First-principles data

Compound & System & Method & Remark & Migration barrier over 10 Å from the lowest-energy site [eV] \\
\hline
an extra Zn atom in amorphous WO3 & charge +2, mean over cells & PBEsol on r²SCAN geometries & not checked against measurements; a learned potential made the glass; may be too low, as a lower state was found; a lower path may be missing & 1.38 \\
Mo interstitial in a-CaMgSi$_{2}$O$_{6}$ & net charge 0, mean of the cells & r²SCAN & not checked against measurements; a learned potential made the glass & 3.76 \\
isolated Ag atom dissolved in borosilicate glass (B/Si = 4/15) & net charge +1, mean of the cells & DD-PBE0 on r²SCAN geometries & not checked against measurements; the glass is a bond-switching model & 0.42 \\
an extra Ga atom in amorphous Ta2O5 & charge +3, mean over cells & r²SCAN & not checked against measurements; a learned potential made the glass & 2.21 \\
Al interstitial in a-GeSe & net charge +1, mean of the cells & r²SCAN & not checked against measurements; a learned potential made the glass; a lower path may be missing & 1.88 \\
an extra Ni atom in amorphous Al2SiO5 & charge 0, mean over cells & DD-PBE0 on r²SCAN geometries & not checked against measurements; a learned potential made the glass; an electronic state is unsure & 1.75 \\
Ir interstitial in a-Al$_{2}$SiO$_{5}$ & net charge +1, mean of the cells & PBEsol on r²SCAN geometries & not checked against measurements; a learned potential made the glass; a saddle is unconfirmed & 2.69 \\
an extra Ag atom in amorphous InGaZnO4 & charge +1, mean over cells & DD-PBE0 on r²SCAN geometries & not checked against measurements; a learned potential made the glass & 2.01 \\
single Ru impurity in porous organosilicate glass (SiCOH) with methyl groups numbering two-thirds of the Si atoms & net charge 0, mean of the cells & r²SCAN & not checked against measurements; the glass is a bond-switching model; an electronic state is unsure; a saddle is unconfirmed; a lower path may be missing & 2.26 \\
an extra Rh atom in amorphous Hf2Si2O5N2 & charge +1, mean over cells & PBEsol on r²SCAN geometries & not checked against measurements; a learned potential made the glass & 2.02 \\
Al interstitial in a-Ta$_{2}$O$_{5}$ & net charge +3, mean of the cells & r²SCAN & not checked against measurements; a learned potential made the glass & 2.48 \\
Ru interstitial in a-Y$_{2}$Si$_{2}$O$_{7}$ & net charge +2, mean of the cells & PBEsol on r²SCAN geometries & not checked against measurements; a learned potential made the glass; a lower path may be missing & 2.63 \\
Zr interstitial in a-InGaZnO$_{4}$ & net charge +4, mean of the cells & HSE06 on r²SCAN geometries & not checked against measurements; a learned potential made the glass; a lower path may be missing & 4.05 \\
Rh interstitial in a-Na$_{2}$Si$_{2}$O$_{5}$ & net charge 0, mean of the cells & HSE06 on r²SCAN geometries & not checked against measurements; a learned potential made the glass & 1.56 \\
an extra Rh atom in amorphous ZrO2 & charge 0, mean over cells & DD-PBE0 on r²SCAN geometries & not checked against measurements; a learned potential made the glass & 2.18 \\
one additional W atom in normal-density a-SiO$_{2}$ (bond-switching model) & net charge +1, mean of the cells & PBEsol on r²SCAN geometries & not checked against measurements; the glass is a bond-switching model; a lower path may be missing; an electronic state is unsure & 2.54 \\
interstitial Rh atom in a-SiO$_{2}$ with an OH:Si ratio of 1:6 & net charge +1, mean of the cells & HSE06 on r²SCAN geometries & not checked against measurements; the glass is a bond-switching model & 0.80 \\
an extra Ni atom in organosilicate glass (SiCOH) with one methyl group to three Si & charge 0, mean over cells & DD-PBE0 on r²SCAN geometries & not checked against measurements; the glass is a bond-switching model; an electronic state is unsure & 1.21 \\
an extra Ag atom in amorphous Si4O5N2 & charge +1, mean over cells & PBEsol on r²SCAN geometries & not checked against measurements; a learned potential made the glass & 1.05 \\
Ir interstitial in a-Hf$_{2}$Si$_{2}$O$_{5}$N$_{2}$ & net charge 0, mean of the cells & DD-PBE0 on r²SCAN geometries & not checked against measurements; a learned potential made the glass & 3.21 \\
Y interstitial in a-In$_{2}$O$_{3}$ & net charge +3, mean of the cells & r²SCAN+rVV10 on r²SCAN geometries & not checked against measurements; a learned potential made the glass & 3.67 \\
isolated Ni atom dissolved in compacted a-SiO$_{2}$ & net charge 0, mean of the cells & r²SCAN+rVV10 on r²SCAN geometries & not checked against measurements; the glass is a bond-switching model; an electronic state is unsure & 1.82 \\
Li interstitial in a-GeS$_{2}$ & net charge +1, mean of the cells & DD-PBE0 on r²SCAN geometries & not checked against measurements; a learned potential made the glass; the guest binds to a flaw of the glass in some cells & 0.39 \\
Ni interstitial in a-La$_{2}$Si$_{2}$O$_{7}$ & net charge 0, mean of the cells & PBEsol on r²SCAN geometries & not checked against measurements; a learned potential made the glass & 1.67 \\
Ir interstitial in a-ZrO$_{2}$ & net charge 0, mean of the cells & PBEsol on r²SCAN geometries & not checked against measurements; a learned potential made the glass; a lower path may be missing & 2.34 \\
an extra Mg atom in borophosphosilicate glass with three B and two P to 14 Si & charge 0, mean over cells & r²SCAN & not checked against measurements; the glass is a bond-switching model; a lower path may be missing & 2.43 \\
Ru interstitial in a-GeSe & net charge 0, mean of the cells & HSE06 on r²SCAN geometries & not checked against measurements; a learned potential made the glass; a saddle is unconfirmed & 2.96 \\
extra Ni atom in amorphous phosphosilicate with eight Si per P & net charge 0, mean of the cells & r²SCAN+rVV10 on r²SCAN geometries & not checked against measurements; the glass is a bond-switching model; an electronic state is unsure & 2.06 \\
Li interstitial in a-HfO$_{2}$ & net charge +1, mean of the cells & HSE06 on r²SCAN geometries & not checked against measurements; a learned potential made the glass; a lower path may be missing & 1.99 \\
Ni interstitial in a-HfAl$_{2}$O$_{5}$ & net charge 0, mean of the cells & r²SCAN & not checked against measurements; a learned potential made the glass & 1.99 \\
Ni interstitial in a-Ta$_{2}$O$_{5}$ & net charge 0, mean of the cells & r²SCAN & not checked against measurements; a learned potential made the glass & 1.12 \\
Mo interstitial in a-Hf$_{2}$Si$_{2}$O$_{5}$N$_{2}$ & net charge 0, mean of the cells & r²SCAN & not checked against measurements; a learned potential made the glass & 2.57 \\